DFT results

CuNbO3 (space group R-3) was studied in DFT-r2SCAN, where its mass density equals 5.973 g/cc, its mean nearest-neighbour (NN) spacing equals 1.949 Å, its cell length a equals 5.258 Å and its c lattice constant equals 14.24 Å. Mo10WTi3Ta2 (space group Pmmm, No. 47) was studied in DFT-r2SCAN, where its mass density equals 10.78 g/cc, its mean nearest-neighbour (NN) spacing equals 2.732 Å, its cell length a equals 6.330 Å, its length of lattice vector b equals 6.331 Å, its c lattice constant equals 6.335 Å and its mean W–neighbor distance (8 nearest neighbors) equals 2.723 Å.